When an O atom (bonded to 1 Ga and 3 Zn; 3.89 Å from the defect) at interstitial H (charge -1; as a hydroxyl; nearest metals Zn at 2.4 Å, In at 2.6 Å, Ga at 2.6 Å, Ga at 2.6 Å and Zn at 2.7 Å) in a-InGaZnO (In:Ga:Zn = 1:3:6) is calculated with DFT (r2SCAN) (remark: such values missed their lab check; a learned potential made the glass; metals trap two of the electrons, and in HSE06 such forms are almost never as stable as charge +1), the ¹⁷O quadrupole coupling C_Q (eQV_zz/h) is -2.44 MHz and the quadrupolar asymmetry parameter η_Q is 0.75. We ran DFT (r2SCAN) on interstitial V in amorphous Ti38B25N37 (seeded in the largest open-volume sites and relaxed, site-averaged) (remark: a learned potential made the glass) and found that its net atomic charge of V from Bader analysis, saddle point of the easiest hop is 1.14 e, its Bader volume of V at the transition state of the easiest hop is 10.6 Å3, its on-site magnetic moment of vanadium at the saddle point of the lowest-activation-energy hop is 1.00 Bohr magnetons and its nearest-neighbour distance of V at the saddle point of the lowest-barrier hop is 1.93 Å. We ran r²SCAN+rVV10 on the etch step *Zr + *OH + HI(g) → *Zr-I + H2O(g) (HI turning OH into H2O) on hydroxylated monoclinic ZrO2(001), with 7.5 bridging OH per nm² (1.07 nm² cell) and found that its Zr-I distance at the transition state (a bond that the reaction forms) is 3.54 Å, its O-H distance at the transition state (a bond that the reaction forms) is 1.65 Å, its scissile I–H bond length in the transition structure is 1.70 Å, its O-Zr bond length at the saddle point, shorter of two broken bonds is 2.22 Å and its transition-state O-Zr bond length, longer of the two bonds broken is 2.33 Å. We ran HISS on a regular Ge-Ge bond decorated with 2 H near the Ge(001)/nitrided GeO2 interface (distance from interface 2 into the Ge: 1.1 Å) (remark: one site in one model; a metastable level in HSE06; the passivant doesn't stay bonded at the defect; its depth differs with its charge; the same calculation in HSE06 missed its lab check) and found that its ε(+2/+1) − E_VBM, Ge is 0.76 eV. When interstitial In near the interface of amorphous HfO2 on amorphous InGaZn4O7 (0.4 Å into the amorphous HfO2 from interface 1, bonded to 4 O at charge +3, bonded to 3 O at charge +1) is calculated with HISS (remark: one site in one model; shallow levels aren't counted; includes a wider rearrangement of the stack; its depth differs with its charge), the stable charge state across the a-InGaZn4O7 band gap is 3 e. We ran PBEsol ΔSCF on r²SCAN+rVV10 geometries on a surface Ga atom (bonded to 4 O; 4.7 Å below the adsorbate-free surface's top heavy atom) beside the adsorbed product of the step O-H* + O-AlMeCl* → (O)2AlCl* + CH4 (earlier: AlMe2Cl monomer binds at O-H and loses Me as CH4) on amorphous InGaZnO4 with 6.9 OH per nm² (coverage 0.86 per nm²) (remark: its lab check passed, but had no case like this; one small patch, and a learned potential made the glass; the surface is metastable, as it has a lower form; its calibration, in a metal, may not carry over; the product may have lower forms) and found that its binding energy E_b of the gallium 2p3/2 level with respect to the vacuum level of the surface without adsorbates (calibrated to one measured line) is 1121.33 eV. When AlH(CH3)2* → AlH(CH3)* + CH3* on Al/Ni-terminated NiAl(110) with 22.4 Ni/nm² preadsorbed (slab area 0.94 × 10⁻¹⁴ cm² per cell) is calculated with harmonic transition-state theory on rev-vdW-DF2 (remark: this method missed its lab check on clean surfaces' barriers; an adsorbed state may be short-lived; the surface itself rearranges; the program warned about an electronic state; the layer rearranges into a lower form than its reference), the log10 of the reverse reaction rate per site in s⁻¹ at unit coverages and 300 °C is 7.3. We ran HSE06 (partly with r²SCAN force constants) + T-matrix and Boltzmann transport on antimony replacing tellurium (Sb(Te)) in zinc-blende ZnTe (defect charge -1, carrier-phonon scattering not included) (remark: the same calculation in r2SCAN missed its lab check on dopants that give free carriers; the defect's scattering is probably a little low; the change in the bonds probably reaches beyond the atoms calculated) and found that its lattice contribution to the thermal conductivity at 300 K with 1 × 10¹⁷ defects per cm³ is 17.9 W/mK, its lattice thermal conductivity at 300 K for a defect concentration of 1 × 10¹⁸ cm⁻³ is 17.9 W/mK, its lattice thermal conductivity at 300 K for a defect concentration of 1 × 10¹⁹ cm⁻³ is 17.9 W/mK, its phonon thermal conductivity at 300 K and a defect density of 1 × 10²⁰ cm⁻³ is 17.1 W/mK and its κ_lat(300 K) at a defect concentration of 1×10²¹ cm⁻³ is 13.1 W/mK. We ran DFT (r2SCAN) on a Ga atom (bonded to 4 O; 3.81 Å from the defect) at an O vacancy with one H 3.1 Å away (charge -1; as H on metal; the missing O was bonded to 3 Ga; the metals nearest to the vacant site are Ga at 1.6 Å, Ga at 2.3 Å, Ga at 2.6 Å, Ga at 3.0 Å and Zn at 3.2 Å) in a-InGaZnO (In:Ga:Zn = 1:4:1) (remark: not checked against measurements; a learned potential made the glass; it may ionize in a larger cell; metals trap two of the electrons, and in HSE06 such forms are almost never as stable as charge +1; includes a lasting rearrangement of the glass; without the cell's charged background, about 0.2 eV higher per unit of positive charge; with the core hole its sign may differ) and found that its Ga 1s binding energy shift in the initial-state approximation, relative to the Ga mean in the pristine film is 0.48 eV and its Ga 1s binding energy shift in the initial-state approximation, relative to the same atom without the defect is 0.20 eV. We ran r²SCAN+rVV10 on the reaction O-AlEt2* + O3 → O-AlEt(CH2CH2-OOOH)* (oxidant's insertion; following O-H* + AlEt3 → O-AlEt2* + C2H6; the grafted Al is bonded to one O and one OH of the surface) on hydroxylated α-Al2O3(0001), with 15.3 bridging OH per nm² (1.37 nm² cell) (remark: not checked against measurements; its electronic state is in doubt) and found that its adsorption energy prior to reaction, negative for binding is -0.58 eV. We ran r²SCAN+rVV10 on interstitial B at the coincidence interface of C54 TiSi2(001) with two sheets of graphene (one solute atom per 0.59 nm², matched at 1:4 surface cells, rotated by 0.1°, graphene strained by -2.8% and -3.4%, with a the shortest axis and c the longest) (remark: not checked against measurements; an idealized interface, with no sites tried inside the graphene) and found that its E_seg,min (bulk interstitial reference in TiSi2, negative = bound) is -0.22 eV. When the reaction O-AlMe(OiPr)* + H2O → O-AlMe(OH)* + iPrOH (co-reactant's ligand exchange; following O-H* + AlMe2(OiPr) → O-AlMe(OiPr)* + CH4; the grafted Al is bonded to one O and one OH of the surface) on α-cristobalite SiO2(101) with 4.9 single silanols per nm² (1.63 nm² cell) is calculated with transition-state theory on HSE06-D3(BJ)//r²SCAN+rVV10 with a ωB97M-V cluster correction (remark: r2SCAN+rVV10 missed its lab check on barriers; the products lie above the transition state), the decadic logarithm of the unimolecular rate constant (s⁻¹) for reaction of the adsorbed complex at 100 °C is 7.6, the decadic logarithm of the unimolecular rate constant (s⁻¹) for reaction of the adsorbed complex at 200 °C is 8.5, the decadic logarithm of the unimolecular rate constant (s⁻¹) for reaction of the adsorbed complex at 300 °C is 9.0 and the decadic logarithm of the unimolecular rate constant (s⁻¹) for reaction of the adsorbed complex at 400 °C is 9.4. When the gas-phase insertion SiH(CH3)3 + SiCl2 → CH3SiH(CH3)SiCl2CH3 is calculated with ωB97M-V//ωB97X-D3(BJ), the Eckart transmission coefficient for the highest-energy transition state at 100 °C is 1.1, the Eckart transmission coefficient for the highest-energy transition state at 200 °C is 1.1, the Eckart transmission coefficient for the highest-energy transition state at 300 °C is 1 and the Eckart transmission coefficient for the highest-energy transition state at 400 °C is 1. We ran LAK on r²SCAN geometries on an H atom (neighbours Ga at 1.66 Å (which has 4 O), In at 1.99 Å (4 O); nearest O at 2.56 and 2.69 Å) at an O vacancy holding one H (charge +1; as H on metal; the missing O was bonded to 2 In and 1 Ga; nearest metals Ga at 1.8 Å, In at 2.1 Å, In at 2.6 Å, In at 3.2 Å and In at 3.7 Å) in a-InGaZnO (In:Ga:Zn = 3:1:1) (remark: such values missed their lab check, which had only other elements; a learned potential made the glass) and found that its ²H QCC (C_Q) is 0.057 MHz and its quadrupolar asymmetry parameter η_Q is 0.54. We ran ωB97M-V/SMD//B3LYP-D4 on the reaction of HCl with the titanium silicate model compound TiF3-OSi(OH)3 to break the Ti–O bond under aqueous conditions (microsolvated by 3 additional H2O, c(preassociated etchant) = 1 mol/L, entering ligand first adds to the metal center) (remark: this method missed its lab check; the change with temperature is unreliable; rough, as its top isn't a saddle; the metal has fewer neighbors than in many solids, so may react far more easily than its film; the metal may hold too few waters; ωB97M-V's barriers on metals are below measured ones; forms with a further bridge, which can be much lower, were left out) and found that its activation free energy at 80 °C (largest rise from the reactants or any earlier minimum) is 42.7 kJ mol⁻¹ and its log10 of the pseudo-first-order Eyring rate constant per bond in s⁻¹ at 80 °C and 1 mol/L preassociated etchant is 6.5. When an ordered monolayer of the alkyne C6H10 (Si-H* + R-C≡CH → Si-CH=CHR*, R = butyl) on Si(110) with every atop Si site capped by one H atom (coverage 4.79 molecules nm⁻², 2 per surface cell) is calculated with rev-vdW-DF2 (remark: this kind of calculation missed its lab check; such changes were mostly too negative), the work function change upon coating (vacuum level shift, no band bending) is -1.09 eV.